Ba16Zr12Ti3GeO48 (Fm-3m) was studied in r2SCANh, where its computed band gap including spin-orbit coupling equals 4.01 eV, its volumetric mass density equals 6.26 g/cc and its energy relative to competing phases equals 17 meV/atom. Zn8Ge4Si4BiP15 (P1) was studied in r2SCANh, where its computed band gap including spin-orbit coupling equals 1.39 eV, its volumetric mass density equals 4.16 g/cc and its energy relative to competing phases equals 41 meV/atom. Within r2SCANh, Mg16ZrSn15O48 (magnesium zirconium tin oxide) (R3) is found to have a computed band gap including spin-orbit coupling of 4.57 eV, a volumetric mass density of 5.61 g/cc and an energy relative to competing phases of 18 meV/atom. Within HSE06, Ba24Sc23InO60 (barium scandium indium oxide) (Pm) is found to have a computed band gap including spin-orbit coupling of 4.18 eV. Al8C32PN15H32Br24 (P1) was studied in HSE06, where its computed band gap including spin-orbit coupling equals 3.32 eV. Within B3LYP, Al27BiP26 (aluminum bismuth phosphide) (F-43m) is found to have a computed band gap including spin-orbit coupling of 2.35 eV, a volumetric mass density of 2.51 g/cc and an energy relative to competing phases of 19 meV/atom. Within r2SCANh, Be8Cd8Si16BiAs31 (P1) is found to have a computed band gap including spin-orbit coupling of 1.63 eV, a volumetric mass density of 4.77 g/cc and an energy relative to competing phases of 59 meV/atom. Within r2SCANh, Zn15SnGe16O48 (R3) is found to have a computed band gap including spin-orbit coupling of 1.54 eV, a volumetric mass density of 6.31 g/cc and an energy relative to competing phases of 52 meV/atom. Within HSE06, Zn12Ti23SnO60 (Cm) is found to have a computed band gap including spin-orbit coupling of 4.43 eV. Zr8V15O52(AsO4) (R3) was studied in HSE06, where its computed band gap including spin-orbit coupling equals 4.09 eV. Within HSE06, YAl7V24O72 (P-1) is found to have a computed band gap including spin-orbit coupling of 3.93 eV. Ca14HgZnO16 (calcium mercury zinc oxide) (P4/mmm) was studied in HSE06, where its computed band gap including spin-orbit coupling equals 2.72 eV, its volumetric mass density equals 4.14 g/cc and its energy relative to competing phases equals 46 meV/atom. Ag3AuGa20S32 (silver gold gallium sulfide) (I-42m) was studied in HSE06, where its computed band gap including spin-orbit coupling equals 2.15 eV, its volumetric mass density equals 3.95 g/cc and its energy relative to competing phases equals 11 meV/atom. Within HSE06, Ba7SrGa32O56 (barium strontium gallium oxide) (C2) is found to have a computed band gap including spin-orbit coupling of 4.24 eV. La24Ti11SnO60 (lanthanum titanium tin oxide) (Pm) was studied in HSE06, where its computed band gap including spin-orbit coupling equals 5.13 eV. Ag12BiAl11Se12S12 (P1) was studied in r2SCANh, where its computed band gap including spin-orbit coupling equals 2.17 eV, its volumetric mass density equals 4.65 g/cc and its energy relative to competing phases equals 29 meV/atom. Within r2SCANh, SrMg8Hg7Zn16S32 (P-42m) is found to have a computed band gap including spin-orbit coupling of 2.73 eV, a volumetric mass density of 4.44 g/cc and an energy relative to competing phases of 51 meV/atom. Within r2SCANh, ScIn24Al7N32 (scandium indium aluminum nitride) (P1) is found to have a computed band gap including spin-orbit coupling of 1.46 eV, a volumetric mass density of 6.29 g/cc and an energy relative to competing phases of 69 meV/atom. Na24Er7LuBr48 (sodium erbium lutetium bromide) (P-1) was studied in HSE06 (remark: 4f levels left out), where its computed band gap including spin-orbit coupling equals 5.39 eV. SrZn15Si8O32 (P1) was studied in r2SCANh, where its computed band gap including spin-orbit coupling equals 4.37 eV, its volumetric mass density equals 4.24 g/cc and its energy relative to competing phases equals 42 meV/atom. Within HSE06, PbZr7O16 (P1) is found to have a computed band gap including spin-orbit coupling of 3.84 eV. Cu15AuAl16Se24S8 (P1) was studied in B3LYP, where its computed band gap including spin-orbit coupling equals 2.53 eV, its volumetric mass density equals 4.37 g/cc and its energy relative to competing phases equals 16 meV/atom. WN16S15F48 (Cm) was studied in HSE06+D3, where its computed band gap including spin-orbit coupling equals 5.49 eV, its volumetric mass density equals 2.37 g/cc and its energy relative to competing phases equals 492 meV/atom. InGa32Al15O72 (indium gallium aluminum oxide) (P3) was studied in HSE06, where its computed band gap including spin-orbit coupling equals 5.32 eV.